DFT results

Crystal & Space group & System & Functional & Result \\
\hline
ZrTi3N4 & Cmmm & - & PBEsol+DMFT at 600 K with a fixed double counting, paramagnetic & Eg (DMFT, paramagnetic) 0.0 eV; ratio of the DMFT effective mass to the band mass 1.19; linear specific-heat coefficient γ (DMFT, per f.u.) 9.5 mJ/(mol K²); instantaneous local moment (DFT+DMFT) 1.464 Bohr magnetons; long-lived local magnetic moment (DMFT) 0.13 Bohr magnetons \\
zircon-type scandium orthovanadate & - & (100) surface plane & r²SCAN & γ_surf 0.6 J/m^2 \\
Y2Cl3 & C2/m & - & r²SCAN & incompressibility 30 GPa \\
Bi2FeGaO6 & No. 146 & - & r²SCAN & density 8.58 g cm⁻³; cohesive energy of the solid 4.46 eV atom⁻¹ \\
MgGa2SnN4 & I-4 & - & r²SCAN & ΔHf -0.5 eV atom⁻¹ \\
RhSbZr & No. 194 & - & r2SCANh & total magnetic moment per atom 0.0 μ_B/atom \\
BeMgP4Si2 & No. 82 & - & AFQMC on the volume (with the RPA's size correction) & bulk modulus from auxiliary-field quantum Monte Carlo 91.7 GPa; equilibrium volume V0 from auxiliary-field QMC 18.62 Å³ per atom; auxiliary-field quantum Monte Carlo correction to the volume -0.7 % \\
Y3O & R-3c & - & r²SCAN & total magnetic moment per atom 0.0 μ_B/atom \\
CaLaMgSbO6 & P21 & no spin & r²SCAN & average volume per atom 12 Å³ per atom \\
Cu2NaNbS4 & No. 40 & - & r2SCANh & ΔHf -0.9 eV atom⁻¹ \\
Lu6Ni2Sn & No. 71 & (011) surface plane, spin-unpolarized & GGA-PBEsol & γ_surf 1.4 J/m^2 \\
P4Si3 & No. 121 & - & r²SCAN & total magnetic moment per atom 0.0 μ_B/atom \\